Computed values

Task: estimate the harmonic transition-state theory on r2SCAN+rVV10//rev-vdW-DF2 result for H2* → 2 H* on aluminum-terminated Al3Ti(110) precovered with 8.6 iodine atoms per square nanometre (1.4 nm² cell) (remark: the same calculation in rev-vdW-DF2 missed its lab check on clean surfaces' barriers; the layer has a lower arrangement that the search missed; the surface itself rearranges; counts from the reactant's rearranged layer; the top may be too high, as its layer is in a higher form than the reactant's; the search may have missed a lower arrangement of the layer; may include a further rebuilding of the surface; a lower path may have been missed; DFT didn't follow the whole path).
Answer: log10 of the reaction probability per collision from the gas (300 °C, if the layer doesn't block it) -13.0

Q: What does r2SCAN+rVV10 give for the band of the Ge-H stretch of GeH bonded to Ge and two Si (one mode per cell) at the reacting site before the step Cl* + H* → HCl(g) (at the two atoms of one dimer (Ge-Cl and Ge-H)) on otherwise clean Si(001)-2×1 (2.4 nm² cell) (remark: not checked against measurements)?
A: The infrared intensity (per cell, field normal to the surface) is 17 km/mol.

Task: estimate the r2SCAN+rVV10 result for Pd6/Ag(111) (lowest flat-lying form).
Answer: shortest Pd-Pd distance within the cluster 2.68 Å, shortest distance to a surface Ag atom 2.68 Å, net Bader charge on the cluster -0.74 e, net Hirshfeld spin moment on the cluster 0.0 μB and adhesion energy against the free cluster frozen in this shape (positive if bound) 11.99 eV

Task: estimate the r2SCAN with half a core hole result for an O atom (neighbours Ga at 1.90 Å (which has 4 O), Zn at 2.01 Å (4 O), Zn at 2.06 Å (4 O), Zn at 2.12 Å (4 O)) in Ga-Zn-O in the amorphous phase (Ga:Zn at. ratio 1:1) (defect-free, quenched sample 8, 1 eV broadening, energy scale calibrated to ZnO's measured peak) (remark: such values missed their lab check; a learned potential made the glass).
Answer: onset of the O K-edge absorption (where the cross-section reaches 0.25 Mb) 532.69 eV, centroid of the O K-edge absorption (over 528 to 548 eV) 538.80 eV, peak energy of the O K-edge absorption (1st of 2 peaks) 535.1 eV and peak energy of the O K-edge absorption (2nd of 2 peaks) 538.0 eV

Q: What does r²SCAN give for an O atom (bonded to 2 Ga and 1 Zn; 4.00 Å from the defect) at an O vacancy (charge 0; the missing O was bonded to 2 In, 1 Ga and 1 Zn; nearest metals Zn at 1.7 Å, Ga at 1.7 Å, In at 2.4 Å, In at 2.4 Å and Ga at 3.3 Å) in amorphous InGaZnO_x (In/Ga/Zn molar ratio 4/1/1) (remark: not checked against measurements; a learned potential made the glass; with the core hole its sign may differ)?
A: The initial-state O 1s binding-energy shift (relative to its element's mean in the defect-free film) is 0.33 eV and the initial-state O 1s binding-energy shift (relative to the same atom without the defect) is -0.01 eV.

Q: What does r2SCAN on HSE06 geometries give for Cu on the Zn site paired with Mg on the Zn site (Cu_{Zn}–Mg_{Zn}) in zincite (ZnO) (charge 0, spin 1/2, about C1 symmetry, nucleus: Mg with 4 O at 1.95 to 1.97 Å, part of the defect, 3.24 Å from the atom with the most spin) (remark: the isotropic part lacks core polarization)?
A: The isotropic ²⁵Mg hyperfine coupling a is 0.28 MHz and the axial ²⁵Mg hyperfine coupling b (A∥ = a + 2b) is -0.12 MHz.

Q: What does r2SCAN+rVV10 with HSE06 band edges give for Fe in an interstitial position (Fe_{i}) in tetragonal Al2SbAs (space group No. 115) (an ordered alloy, in the growth that favours it most, with chemical potentials relative to the elements of -0.1 eV for Fe) (remark: a lower state may be missing; the defect may not keep this charge in a larger cell; not checked against measurements)?
A: The formation energy with Fermi level at valence band top (charge -1) is 4.03 eV.

Task: estimate the PBEsol on r2SCAN+rVV10 geometries result for Ce-for-Hf substitution at the (100)-plane 180° ferroelectric domain wall in o-phase (Pca2_1) HfO2 (with the tetragonal pattern reversed and the polar layers in register, charge 0, defect at (0, 0, 0) of the non-polar parent's cell, one defect per 51 Å² of wall) (remark: not checked against measurements).
Answer: binding energy to the wall (positive if they attract) 0.247 eV and size of its energy difference between the two domains 0.003 eV

Task: estimate the HSE06 ΔSCF on r2SCAN+rVV10 geometries result for a surface Ga atom (bonded to 3 N, and to O of the adsorbate; 0.1 Å below the adsorbate-free surface's top heavy atom) beside reacted AlMe2(OiPr) (split into C4H10AlO (on Ga and N) and CH3 (on Ga)) on bare GaN (10-10) substrate (coverage 1.01 per nm²) (remark: its lab check passed, but had no case like this; other products may be lower).
Answer: core-level Ga 2p3/2 binding-energy shift (relative to the substrate's own line) 0.34 eV

Task: estimate the r2SCAN+rVV10 result for the removal of one surface atom as GeF(g) on partially F-substituted Ge(100)-(2×1):Cl (one Cl per dimer atom, 1.6 Cl nm⁻² exchanged for F) (1.28 nm² cell) (remark: not checked against measurements; an upper bound).
Answer: removal energy (at the easiest site found, with any ligands taken from the surface) 4.52 eV

Task: estimate the r²SCAN result for a C vacancy with added 3 H near the interface of SiO2 on the polar faces of 4H-SiC (3.8 Å into the 4H-SiC from interface 1, the Si face, (0001), of 4H-SiC against SiO2) (remark: one site in one model; one charge is only metastable; the same calculation in HSE06 missed its lab check).
Answer: transition level above valence band of 4H-SiC (+3/+1) -0.48 eV and transition level above valence band of 4H-SiC (+2/+1) -1.51 eV

Q: What does HSE06 give for Al on the Zr site paired with Al on the Zr site (Al_{Zr}–Al_{Zr}) in monoclinic ZrO2 (space group No. 14) (charge -1, spin 1/2, about C1 symmetry) (remark: this charge is never the stable one)?
A: The net spin on all the Al atoms is -0.01 electrons, the net spin on all the O atoms is 1.02 electrons and the net spin on all the Zr atoms is -0.01 electrons.

Q: What does binary-encounter-Bethe (BEB) theory on G0W0 levels//ωB97X-D3(BJ) give for gaseous SiF2Br (name: bromodifluorosilyl radical) (remark: not checked against measurements)?
A: The total electron-impact ionization cross section at 70 eV is 8.60 Å², the total electron-impact ionization cross section at 100 eV is 8.54 Å², the total electron-impact ionization cross section at 200 eV is 7.03 Å², the total electron-impact ionization cross section at 500 eV is 4.27 Å² and the total electron-impact ionization cross section at 1000 eV is 2.63 Å².

Task: estimate the r²SCAN result for an O atom (bonded to 1 In and 2 Ga; 3.47 Å from the defect) at an O vacancy (charge +2; the missing O was bonded to 1 In and 2 Ga; nearest metals In at 2.2 Å, Ga at 2.4 Å, Ga at 3.2 Å, In at 3.7 Å and Ga at 3.8 Å) in amorphous In-Ga-Zn oxide (In:Ga:Zn = 3:2:1) (remark: not checked against measurements; a learned potential made the glass; without the cell's charged background, about 0.2 eV higher per unit of positive charge; with the core hole its sign may differ).
Answer: initial-state O 1s binding-energy shift (relative to its element's mean in the defect-free film) -0.28 eV and initial-state O 1s binding-energy shift (relative to the same atom without the defect) 0.26 eV

Q: What does DD-r2SCAN give for Ge on Si's site next to S on C's site in 4H-SiC (space group P63mc) (on the hexagonal site of C and the hexagonal site of Si, net spin 1 μB at charge +1 and 0 μB at charge 0) (remark: the pair isn't bound at some charges; such values missed their lab check)?
A: The vertical emission energy if radiative (electron capture at charge +1) is 0.15 eV, the vertical photoionization energy (electron release from charge 0) is 1.16 eV, the vertical emission energy if radiative (hole capture at charge 0) is 2.34 eV and the vertical photoionization energy (hole release from charge +1) is 3.35 eV.

Task: estimate the ωB97M-V/C-PCM//B3LYP-D4 result for the aqueous cleavage of the Si-N bond of Si(OSiH3)3-NHSiH3 (a cluster model of silicon oxynitride) by F⁻ with NH4⁺ (3 further explicit waters, etchant at 1 mol/L, its parts already together, associative path) (remark: this method missed its lab check).
Answer: Gibbs energy of the product complex relative to the separated reactants (25 °C) 1.1 kJ/mol

Q: What does RPBE//rev-vdW-DF2 give for CF3CO on O-precovered Ir(111) (5.8 O/nm²) (1.03 nm² cell) (remark: the same calculation in rev-vdW-DF2 missed its lab check on clean surfaces)?
A: The formation energy (against H2O(g), CH4(g), HF(g) and H2(g)) is 5.29 eV and the change in adsorption energy from the clean surface (positive if weaker) is 0.32 eV.

Q: What does TASK give for an N vacancy near the Si3N4/GaN interface, polar faces of GaN (1.2 Å into the amorphous Si3N4 from interface 1, the Ga face, (0001), of GaN against Si3N4) (remark: one site in one model; a metastable level in HSE06; the glass itself may hold the carrier; the same calculation in HSE06 missed its lab check)?
A: The transition level above valence band of GaN (+3/+2) is 0.62 eV.

Q: What does HSE06 (partly with r2SCAN force constants) + T-matrix give for N on the As site (N_{As}) in zinc-blende GaAs (space group No. 216) (neutral) (remark: not checked against measurements)?
A: The lowest resonant phonon-scattering frequency (sharp or broad, from the scattering phase shifts) is 3.5 THz.

Q: What does r2SCAN+rVV10 give for the reaction As-Se + HCl → As-Cl + H-Se of one molecule with one As-Se bond in amorphous As2Se3 (at one 2.41 Å bond picked as typical, with the attacked As bonded to 3 Se, and the leaving Se to 2 As at an angle of 93° to the bond) (remark: barely checked against measurements; a learned potential made the glass; probably about 0.2 eV too low, to judge by coupled cluster on molecules; the highest of 2 saddles)?
A: The transition-state energy (relative to the free gas and the empty glass) is 0.97 eV.

Q: What does r2SCAN on r2SCAN+rVV10 geometries give for a Cl atom (bonded to Al, and to Hf of the surface) of intact adsorbed AlCl3 on hydroxylated (001) surface of monoclinic HfO2 with 7.6 bridging OH groups per nm² (coverage 0.95 per nm²) (remark: at best metastable, as a reacted form is lower)?
A: The Bader charge of Cl (ground state) is -0.78 e, the Bader charge of Cl (with the core hole, counting its charge) is 0.00 e and the adsorbate's gain of Bader electrons with the core hole (which overstates the charge transfer) is 0.14.

Task: estimate the LAK on r2SCAN geometries result for a Zn atom (with a share of the trapped electrons; neighbours O at 1.89, 1.95 and 2.11 Å; nearest metal Ga at 2.45 Å; 1.95 Å from the defect) at an O vacancy (charge 0; the missing O was bonded to 1 In, 1 Ga and 2 Zn; nearest metals Ga at 1.3 Å, Zn at 1.8 Å, Zn at 1.9 Å, In at 2.4 Å and In at 3.3 Å) in amorphous In-Ga-Zn oxide (In:Ga:Zn = 2:3:1) (remark: such values missed their lab check; a learned potential made the glass).
Answer: quadrupole coupling C_Q of ⁶⁷Zn 26.0 MHz and field-gradient asymmetry η 0.49

Task: estimate the r²SCAN result for aluminum substituting for silicon at the Σ3 (111)[1-10] symmetric tilt grain boundary in fluorite NiSi2 (substituting on the most open Si site, one solute atom per 0.88 nm²) (remark: not checked against measurements).
Answer: segregation energy from a substitutional site in bulk NiSi2 (negative if bound) 1.01 eV

Q: What does r²SCAN give for ZnSe (space group F-43m) doped with 6.9×10²⁰ cm⁻³ Al occupying 3.12% of the Zn sublattice (periodic array of neutral dopants, at the undoped r2SCAN lattice, no spin-orbit coupling) (remark: the same calculation in HSE06 missed its lab check; the sampled k-points may miss some valleys)?
A: The Fermi level above the valence band edge is 3.006 eV, the rise of the absorption edge is 1.278 eV, the optical effective mass of the electrons is 0.394 m_e and the unscreened plasma energy is 1.55 eV.